First-principles data

BiCuSeO in P4/nmm, tetragonal was studied in DFT (PBEsol) (remark: doubtful: the gap is so narrow that the bands may be inverted), where its electron effective mass equals 0.14 m0. Within PBEsol+D3(BJ), Ga5AlN6 in R3 (-0.5% uniaxial strain along [0001]) is found to have an electron effective mass of 0.20 m0. Ba₃HfTi₂O₉ in Amm2, orthorhombic was studied in TPSS, where its electron effective mass equals 1.78 m0. CsAuF2 in R-3m (on the lattice of CsAgF2) was studied in r²SCAN+D3(BJ), where its electron effective mass equals 0.55 m0.